DFT results

At the OFR2 level, trigonal In2AgAu3Sn3 (P3m1) (sheared by +4.5% between the [11-20] and [0001] axes) shows a strain energy of 1.753 meV atom⁻¹ and a σ_shear of 0.657 GPa.
At the DFT-PBEsol level, FeCo2Pb (Fm-3m) shows a softest optical mode frequency at q = 0 (negative if unstable) of 149.9 1/cm.